Simulation summary

Formula	Space group	Method	Shear modulus [GPa]	Young's modulus [GPa]
MgNi₂	Fd3̄m	r2SCAN	72	183